Computed values

When CuGaOTe [No. 156] (under 1.5 GPa) is calculated with PBE+U, the average DOS within approximately ±0.2 eV of the Fermi level is 0.434 states/eV per atom and the ⟨v_F⟩ is 4.746 10⁵ m/s.
We ran SCAN on bct Sn [I4/mmm] and found that its average DOS within approximately ±0.2 eV of the Fermi level is 0.513 states/eV per atom and its ⟨v_F⟩ is 15.74 10⁵ m/s.
We ran PET-OMAD-S (machine-learned potential) on YScAl2N4 [No. 25] (under biaxial strain of -2.25% in the (100) plane, other dimensions fixed) and found that its ΔE vs. the undeformed cell is 18.47 meV atom⁻¹ and its half-trace of the in-plane stress tensor (compression negative) is -12.87 GPa.
We ran r2SCAN+rVV10 on MoCu5 [No. 167] (ε_biax = +3% in the (0001) plane) and found that its average DOS within approximately ±0.4 eV of the Fermi level is 0.764 states/eV per atom, its ΔE vs. the undeformed cell is 18.98 meV atom⁻¹ and its half-trace of the in-plane stress tensor (compression negative) is 7.720 GPa.